DFT results

| Compound | Case | Theory | Remark | Result |
|---|---|---|---|---|
| V_O near the SiO<sub>2</sub>/4H-SiC interface, polar (0001) and (000-1) faces | 2.6 Å into the amorphous SiO2 from interface 2, the C face, (000-1), of 4H-SiC against SiO2, total charge 0, reaction: Si-Si + H2 → Si-H + H-Si | DFT-HSE06 | one path at one site in one model; not checked against measurements | ΔE<sub>IS</sub> vs. neutral site + H<sub>2</sub>(g) 0.07 eV; transition-state energy relative to the isolated neutral site and gas-phase H<sub>2</sub> 2.11 eV; final-state energy relative to the isolated neutral site and gas-phase H<sub>2</sub> -1.37 eV |
| a regular In-O bond near the interface of Al2O3 on In-terminated InP(001) | 0.5 Å into the amorphous Al2O3 from interface 1, the upper cation-terminated (001) face of InP against Al2O3, total charge 0, reaction: In-O + H2 → In-H + H-O | RPBE | one path at one site in one model; the bonds that change differ from those named; may include a change elsewhere in the stack; not checked against measurements | ΔE<sub>IS</sub> vs. neutral site + H<sub>2</sub>(g) 0.92 eV; transition-state energy relative to the isolated neutral site and gas-phase H<sub>2</sub> 1.16 eV |
| regular Al-O bond near the interface of Al<sub>2</sub>SiO<sub>5</sub>-covered GaN(0001) | 1.1 Å into the amorphous Al2SiO5 from interface 2, the N face, (000-1), of GaN against Al2SiO5, total charge 0, reaction: Al-O + H2 → Al-H + H-O | r²SCAN+rVV10 | one path at one site in one model; the bonds that change differ from those named; not checked against measurements | ΔE<sub>IS</sub> vs. neutral site + H<sub>2</sub>(g) 1.40 eV; transition-state energy relative to the isolated neutral site and gas-phase H<sub>2</sub> 2.68 eV |
| V_O close to an interface of Si(001)/SiO<sub>2</sub>/La-doped HfO<sub>2</sub> | 1.0 Å into the amorphous HfO2 from interface 2, the first interface of SiO2 with HfO2, total charge 0, reaction: the O vacancy + H2 → 2 H on its cations | r²SCAN+rVV10 | one path at one site in one model; not checked against measurements | ΔE<sub>IS</sub> vs. neutral site + H<sub>2</sub>(g) 0.05 eV; transition-state energy relative to the isolated neutral site and gas-phase H<sub>2</sub> 0.48 eV; final-state energy relative to the isolated neutral site and gas-phase H<sub>2</sub> -0.60 eV |
| near-interface oxygen vacancy in a-Al<sub>2</sub>O<sub>3</sub>/a-SiO<sub>2</sub> | 2.6 Å into the amorphous Al2O3 from interface 1, total charge 0, reaction: the O vacancy + H2 → 2 H on its cations | RPBE | one path at one site in one model; not checked against measurements | ΔE<sub>IS</sub> vs. neutral site + H<sub>2</sub>(g) 1.39 eV; transition-state energy relative to the isolated neutral site and gas-phase H<sub>2</sub> 1.65 eV; final-state energy relative to the isolated neutral site and gas-phase H<sub>2</sub> -0.38 eV |
| oxygen vacancy (V_O) close to the interface of ZnO(11-20) with amorphous Al<sub>2</sub>O<sub>3</sub> | 5.5 Å into the ZnO from interface 1, total charge 0, reaction: the O vacancy + H2 → 2 H on its cations | HISS | one path at one site in one model; not checked against measurements | ΔE<sub>IS</sub> vs. neutral site + H<sub>2</sub>(g) 1.83 eV; transition-state energy relative to the isolated neutral site and gas-phase H<sub>2</sub> 2.36 eV; final-state energy relative to the isolated neutral site and gas-phase H<sub>2</sub> 0.50 eV |
| V_O near the a-HfO<sub>2</sub>/a-SiO<sub>2</sub> interface, model 2 | 5.4 Å into the amorphous HfO2 from interface 1, total charge 0, reaction: among the atoms of the O vacancy + H2, a step that breaks Hf-H, Hf-H, Hf-H and Hf-O and forms Hf-H, Hf-H, Hf-O, Hf-H and Hf-O | RPBE | one path at one site in one model; not checked against measurements | ΔE<sub>IS</sub> vs. neutral site + H<sub>2</sub>(g) -0.95 eV; final-state energy relative to the isolated neutral site and gas-phase H<sub>2</sub> -0.93 eV |
| near-interface O vacancy in interface model 3 of SiO<sub>2</sub> on Si(001) | 0.9 Å into the Si from interface 1, total charge 0, reaction: Si-Si + H2 → Si-H + H-Si | HISS | one path at one site in one model; not checked against measurements | ΔE<sub>IS</sub> vs. neutral site + H<sub>2</sub>(g) 0.13 eV; transition-state energy relative to the isolated neutral site and gas-phase H<sub>2</sub> 1.70 eV; final-state energy relative to the isolated neutral site and gas-phase H<sub>2</sub> -0.62 eV |